Compound, Symmetry, System, Functional, Remark, Result
zinc-blende Ge0.5Si0.5, -, "Hf dopant on a Si site, ordered host, defect in charge state 0", HSE06 (partly with r2SCAN force constants) + T-matrix and Boltzmann transport, "the same calculation in r2SCAN missed its lab check; rough, as it's largely extrapolated to long waves; from a small supercell, whose images affect the defect strongly; the real, disordered material conducts heat much less well", lattice thermal conductivity (LTC) with 1 × 10^21 defects/cm^3 at T = 300 K 10.6 W m-1 K-1
unsupported (101) nanosheet comprising 12 cationic layers of orthorhombic Pca21-HfO2, -, "polar c axis, 36 Å² surface cell with 3 H2O adsorbed per face and 1 H⁺ moved from the P+ face to the P− face", r2SCAN on r2SCAN+rVV10 geometries, not checked against measurements, "surface energy per unit area (mean of both faces, relative to the crystal and free H2O at 0 K) -0.15 J m⁻²; formation energy relative to monoclinic P21/c bulk and gas-phase H2O at 0 K 33.7 meV per cation; E(parent bulk) − E(monoclinic P21/c bulk) 61.7 meV per cation; total adsorption energy E_ads of H2O per cell, referenced to the clean film (negative = exothermic) -10.817 eV"
the reaction SiHBr2* → SiHBr* + Br* on Si-terminated tetragonal MoSi2(112), -, -, optB88-vdW//rev-vdW-DF2, not checked against measurements, energy of reaction with all species adsorbed separately -0.36 eV
the gas-phase dissociative ionization e⁻ + Si3Cl8 → Si(SiCl3)Cl2⁺ + SiCl3 + 2 e⁻, -, parent molecule: octachlorotrisilane, r2SCAN-D4//ωB97X-D3(BJ), not checked against measurements, thermochemical threshold at 0 K 10.56 eV
"dried amorphous SiO2 substrate with exposed, strained silicon sites and 1.4 × 10¹⁴ free OH groups per cm²", -, surface Si atom (bonded to 4 O; 1.1 Å below the surface's top heavy atom; one of 8 alike), r2SCAN+rVV10, "one small patch, and a learned potential made the glass; the surface is metastable, as it has a lower form", minimum bond distance r_min(Si–O) 1.63 Å; Si-O bond length (max) 1.68 Å
gaseous Si(OMe)3(OPh)⁺, -, "doublet, cation of: trimethoxy(phenoxy)silane", ωB97X-D3(BJ), -, Hirshfeld spin population on the phenoxo ligand 0.98
"post-reactive complex for B(CH3)3 + AlH3 → BH(CH3)2 + AlH2(CH3) (ligand exchange, gas phase)", -, multiplicity: singlet, r2SCAN-D4//ωB97X-D3(BJ), not checked against measurements, ΔH(298 K) relative to separated reactants -122.3 kJ mol⁻¹
selenium-substituted ZnO in the wurtzite structure at an anion-site concentration of 8.33%, -, fully relaxed Zn48O44Se4 supercell, r2SCAN+rVV10, this method missed its lab check, ε∞ (E ⊥ c) 4.67; high-frequency dielectric constant parallel to the c axis 4.88
wurtzite gallium nitride, -, "Os dopant on a Ga site, μ_tot(q = +2) = 1 μB, μ_tot(q = +1) = 0 μB", HSE06, "from an extrapolated curve; such barriers missed their lab check, and real ones can be far lower", classical hole capture barrier at charge +1 from the configuration coordinate diagram 0.14 eV
InGaZnO4 (IGZO), P2/m, "N dopant on an O site paired with a N dopant on an O site, Ga and Zn ordered in rows, charge +1, Ci but nearly C2h symmetry, local vibrational mode: the highest of 3 found about its light atoms, mainly a stretch of N-N", PBEsol at r2SCAN's lattice, "its lab check passed, but had no case like this; the defect has a further local mode, which wasn't calculated", vibrational frequency in the harmonic approximation 1016 cm⁻¹
a-InGaO (In:Ga = 1:1), -, "In atom (neighbours O at 2.07, 2.12, 2.15, 2.20 and 2.34 Å; nearest metal Ga at 2.93 Å; 2.23 Å from the defect) at an O vacancy (charge +1; the missing O was bonded to 3 In and 1 Ga; nearest metals In at 2.1 Å, In at 2.2 Å, In at 2.5 Å, Ga at 3.2 Å and Ga at 3.2 Å)", LAK on r2SCAN geometries, a learned potential made the glass; this form is never the stable one in HSE06, local s spin magnetization inside the PAW sphere 0.027 electrons; p-orbital spin population in the atom's PAW sphere 0.021 electrons; d-projected spin population within the atomic PAW sphere 0.007 electrons
W (tungsten), Pm-3n, "interstitial H (H_i) diffusion, 1 × 10⁵ Pa H2, excl. tunneling, ideal dilute solution assumed with no compound forming", r2SCAN + harmonic transition-state theory, this method missed its lab check on activation energies, log10 permeability in atoms/(m·s) at 100 °C 7.2; log10 permeability in atoms/(m·s) at 400 °C 12.5; log10 permeability in atoms/(m·s) at 800 °C 14.9
unimolecular decomposition of GaH2Br(g) to GaHBr(g) and H(g), -, -, CCSD(T)//ωB97X-D3(BJ), not checked against measurements, D_0 3.33 eV
otherwise H-covered Si(110), -, "band of the Si-Cl stretch of Cl bonded to Si (one mode per cell) at the reacting site before the step SiH2Cl* → SiH* + HCl(g) (at two bonded surface atoms (Si-SiH2Cl and Si-H)), 1.3 nm² cell", rev-vdW-DF2, -, vibrational frequency in the harmonic approximation 509 cm⁻¹
(2×2)-O_fcc/Ir(111) at θ_O = 0.25, -, "Cl atom (in Cl4Ta; bonded to Ta) of reacted TaCl5 (split into Cl4Ta (on Ir and O) and Cl (on Ir)), coverage 0.98 × 10¹⁴ cm⁻²", r2SCAN ΔSCF on r2SCAN+rVV10 geometries, not checked against measurements; other products may be lower, "shift in chlorine 2p3/2 binding energy, referred to the vacuum level by adding the adsorbate-free surface's work function, from the average for nonequivalent Ta-bonded Cl atoms in TaCl5 vapor -2.35 eV; initial-state part of the Cl 2p3/2 shift (relative to Cl bonded to Ta in gaseous TaCl5, the mean over its unlike such atoms, after adding the adsorbate-free surface's work function) -0.53 eV; final-state (screening) part of the Cl 2p3/2 shift (relative to Cl bonded to Ta in gaseous TaCl5, the mean over its unlike such atoms, after adding the adsorbate-free surface's work function) -1.82 eV"
Cu adatom on Ti(0001), -, unreacted with the surface, r2SCAN+rVV10, this method missed its lab check; the slab's magnetism may be an artefact, single-atom adsorption strength relative to the gas-phase atom (higher = more strongly bound) 3.61 eV